Simulation summary

DFT (r2SCAN) predicts that Al₃Ni₂Y (P6/mmm) has an electrons per atom (filled shells, Y 4d) of 2.1, a band centre from the Fermi level (filled shells, Y 4d) of -2.56 eV, an electrons per atom (filled shells, Ni 3d) of 8.9, a band centre from the Fermi level (filled shells, Ni 3d) of -2.24 eV, an electrons per atom (filled shells, Al 3p) of 2.4 and a band centre from the Fermi level (filled shells, Al 3p) of -3.49 eV. DFT (r2SCAN) predicts that TlBiCr2O8 (P-3) has an electron effective mass of 1.60 electron masses. DFT (r2SCAN) predicts that CuInLiY (F4̄3m) has an electrons per atom (filled shells, Y 4d) of 2.4, a band centre from the Fermi level (filled shells, Y 4d) of -1.91 eV, an electrons per atom (filled shells, Cu 3d) of 9.7, a band centre from the Fermi level (filled shells, Cu 3d) of -3.15 eV, an electrons per atom (filled shells, In 5s) of 1.2 and a band centre from the Fermi level (filled shells, In 5s) of -5.95 eV. DFT (r2SCAN) gives As₂GdNi₄ (P4₂/mnm) a nearest neighbours (Ni–As) of 2.39 Å and a nearest neighbours (Gd–As) of 2.88 Å. DFT (r2SCAN) predicts that CaMg₂MnS₄ (I4/mmm) has a volume of 19 Å³ per atom. DFT (r2SCAN) predicts that PdPt₂Zn (Cmmm) has a states at Fermi level with spin-orbit coupling of 0.77 per eV per atom. DFT (r2SCAN) gives PdPt₄Ti₅ (P4/mmm) a volume of 15 Å³ per atom. DFT (r2SCAN) predicts that Pr2MoO6 (I41/acd) has a mean Bader basin volume (Pr) of 17.2 Å³, a mean Bader basin volume (Mo) of 9.9 Å³ and a mean Bader basin volume (O) of 14.6 Å³.